DFT results

crystal, case, method, remark, smallest-magnitude principal value of the ²⁷Al hyperfine tensor [MHz], intermediate-magnitude principal component of A(²⁷Al) [MHz], ²⁷Al principal hyperfine constant Aii (largest in magnitude) [MHz]
AlN, "Sc(Al)-Si(Al) associate, charge 0, spin 1/2, about C1 symmetry, nucleus: Al with 4 N at 1.90 to 1.94 Å, 2.94 Å from the atom with the most spin", HSE06, the isotropic part lacks core polarization, 23.9, 24.1, 58.2